Computed values

r2SCAN gives the Mo5Ta3 (011) surface [Immm] (outermost layer half a plane of Ta, subsurface Mo, Mo, Ta, Mo and Ta) a directionally averaged tensile surface stress of 2.6 N/m. r2SCAN gives the (110) surface of TbCu4Al8 [I4/mmm] (ending in half a plane of Al over 2 Al and 2 Cu) a work function of 4.37 eV.